{"compound": "Ba4Mg3", "space_group": "Cmmm", "method": "DFT (PBEsol)", "mean density of states in a window of roughly ±0.4 eV centred on E_F [states/eV per atom]": 1.286}
{"compound": "Mg2OS", "space_group": "Pmmn", "system": "neutral H at an interstitial site (H_i), 32-atom cell, from the pure elements", "method": "OFR2", "remark": "doubtful: it includes the strain energy of another functional's geometry", "E_f [eV]": 3.6}
{"compound": "Cd2NaCsSb2", "space_group": "P-3m1", "system": "Ge incorporated on the Sb sublattice (Ge_Sb), 1 in 8", "method": "DFT (r2SCAN)", "unit-cell parameter a [angstrom]": 4.854, "c lattice constant [angstrom]": 9.543, "mean dopant–neighbour distance over the 3 closest atoms [angstrom]": 2.669, "ΔV_atom/V_atom [%]": -1.273}
{"compound": "LaYP2", "space_group": "R-3m", "system": "neutral Y vacancy, 28-atom cell", "method": "DFT (r2SCAN)", "mean outward relaxation of the nearest neighbours around the defect [angstrom]": 0.148, "maximum displacement of a host atom from its unrelaxed position [angstrom]": 0.158}
{"compound": "(110) AgV2O6 surface", "space_group": "P-1", "system": "9.9 Å film", "method": "hybrid DFT (HSE06)", "highest spin magnetic moment among all atomic sites [μ_B]": 0.542}
{"compound": "VRh6Al", "space_group": "P4/mmm", "system": "neutral H interstitial, 32-atom cell, from the pure elements", "method": "DFT (LDA)", "remark": "doubtful: it includes the strain energy of another functional's geometry", "E_f [eV]": -0.4}
{"compound": "CsHgBrI2", "space_group": "P21/m", "system": "(110) surface, 10.2 Å film", "method": "hybrid DFT (HSE06)", "theoretical minimum direct band gap [eV]": 3.624}
{"compound": "CrSrBaO4", "space_group": "P21/m", "method": "DFT (PBEsol)", "remark": "without LO-TO splitting", "highest Γ-point phonon frequency [cm-1]": 736}
{"compound": "Al8W3", "system": "(100)-oriented film, about 13 Å thick ({320} on the underlying tetragonal axes), with Co for the outermost Al", "method": "DFT (PBEsol)", "theoretical VBM–CBM gap [eV]": 0.0}
{"compound": "Pt2FeTi", "space_group": "P4/mmm", "method": "DFT (r2SCAN)", "remark": "doubtful", "unit-cell parameter a [angstrom]": 3.872, "c lattice constant [angstrom]": 3.832}
{"compound": "Zr7C2N5", "space_group": "P-1", "system": "neutral vacancy on the Zr sublattice (V_Zr) (next to 3 C and 3 N), 28-atom cell, from the pure elements", "method": "hybrid DFT (HSE06)", "remark": "doubtful: it includes the strain energy of another functional's geometry", "E_f [eV]": 5.3}
{"compound": "BiSb3Se4Te2", "system": "Br incorporated on the Te sublattice (Br_Te) (next to 1 Bi and 5 Sb) in a sheet, 1 in 4", "method": "PBEsol+D3(BJ)", "work function φ [eV]": 4.7}
{"compound": "Sc8GeAs5", "space_group": "I-4", "system": "neutral vacancy on the Sc sublattice (V_Sc) (site 2 of 2), 28-atom cell, from the pure elements", "method": "optB88-vdW", "remark": "doubtful: it includes the strain energy of another functional's geometry", "E_f [eV]": 1.4}
{"compound": "(110) PdRuYLa surface", "space_group": "F-43m", "system": "9.9 Å film", "method": "hybrid DFT (HSE06)", "remark": "doubtful: it includes the strain energy of another functional's geometry", "surface energy [J/m2]": 1.0}
{"compound": "V3Mo5N8", "space_group": "P-6m2", "method": "PET-OMat-S (machine-learned potential)", "isotropic shear modulus μ (Hill approximation) [GPa]": 215.2, "Young's modulus (Voigt–Reuss–Hill average) [GPa]": 533.9, "single-crystal elastic constant C11 [GPa]": 587.1, "single-crystal elastic constant C12 [GPa]": 194.1, "single-crystal elastic constant C13 [GPa]": 199.6, "single-crystal elastic constant C33 [GPa]": 745.1}
{"compound": "Ti2Hf3S5Se5", "space_group": "Cm", "system": "two-dimensional structure, 1 layer", "method": "rVV10", "cleavage energy E_cl [J/m2]": 0.4}
{"compound": "BiSbSeTe2", "space_group": "R-3m", "system": "two-dimensional structure, 3 layers", "method": "MS0", "remark": "doubtful", "valence band maximum below the vacuum level [eV]": 5.0}
{"compound": "(010) Al2InB2As5 surface", "space_group": "Cm", "system": "7.5 Å film", "method": "DFT (r2SCAN)", "valence band maximum below the vacuum level [eV]": 5.4}
{"compound": "HgMnC4N4S4", "space_group": "P1", "system": "neutral vacancy on the N sublattice (V_N), 28-atom cell, from the pure elements", "method": "DFT (r2SCAN)", "E_f [eV]": 2.9}
{"compound": "AcHO2", "space_group": "P21/m", "system": "(100) surface, 13.0 Å film", "method": "SevenNet-0 (machine-learned potential)", "surface energy [J/m2]": 0.4}
{"compound": "Ga2Zn3Se6", "space_group": "R3", "system": "neutral vacancy on the Ga sublattice (V_Ga) (site 2 of 2), 44-atom cell, from the pure elements", "method": "r2SCAN+D4", "E_f [eV]": 4.6}
{"compound": "Nb7BaO9", "space_group": "P4/mmm", "system": "Cl incorporated on the O sublattice (Cl_O) (site 1 of 4), 1 in 18", "method": "DFT (PBEsol)", "substitution energy E_sub [eV]": 3.3}
{"compound": "Ba2LuInO5", "space_group": "Cm", "method": "hybrid DFT (HSE06)", "enthalpy of formation [eV atom⁻¹]": -2.6}
{"compound": "(100) AlGa3Ca surface", "space_group": "I4mm", "system": "6.5 Å film", "method": "LDA+SOC", "mean density of states in a window of roughly ±0.2 eV centred on E_F [states/eV per atom]": 0.523}
{"compound": "Fe4Cs2SbP3", "space_group": "Amm2", "method": "DFT (PBEsol)", "mean density of states in a window of roughly ±0.4 eV centred on E_F [states/eV per atom]": 0.987}
{"compound": "Ge3SiC4", "space_group": "Pm", "system": "neutral C-on-Ge antisite (1-fold site), 32-atom cell, from the pure elements", "method": "optB88-vdW", "remark": "doubtful: it includes the strain energy of another functional's geometry", "E_f [eV]": 0.6}
{"compound": "TlSe-type GaInSe2", "space_group": "I4/mcm", "system": "Hg incorporated on the Ga sublattice (Hg_Ga), 1 in 8", "method": "AM05", "mean density of states in a window of roughly ±0.4 eV centred on E_F [states/eV per atom]": 0.226}
{"compound": "InAgSe2", "space_group": "R-3m", "system": "W incorporated on the In sublattice (W_In), 1 in 7", "method": "hybrid DFT (HSE06)", "remark": "doubtful: it includes the strain energy of another functional's geometry", "substitution energy E_sub [eV]": 2.5}
{"compound": "SrCaSi4", "space_group": "I-4m2", "system": "(100) surface, 8.6 Å film", "method": "DFT (PBEsol)", "surface energy [J/m2]": 0.9}
{"compound": "CaMgGa2Al", "space_group": "I-4m2", "system": "(100) surface, 6.4 Å film", "method": "r2SCAN+rVV10", "mean density of states in a window of roughly ±0.2 eV centred on E_F [states/eV per atom]": 0.651}
{"compound": "MgVO3", "space_group": "Cmcm", "system": "(010) surface, 15.2 Å film", "method": "DFT (LDA)", "valence band maximum below the vacuum level [eV]": 4.5}
{"compound": "(100) NiFe2B surface", "space_group": "Pnma", "system": "7.9 Å film", "method": "TASK", "net magnetization [μ_B/atom]": 1.4}